According to r²SCAN, tetragonal Ga3AgSr in I4mm has a V/N of 21.3 A^3/atom.